DFT results

According to r2SCAN, Au incorporated on the Ga sublattice in cubic gallium phosphide has a Bader charge of the Au atom (defect charge 0) of -0.16 e, a Bader charge of the Au atom (defect charge -1) of -0.22 e and a Bader charge of the Au atom (defect charge -2) of -0.28 e.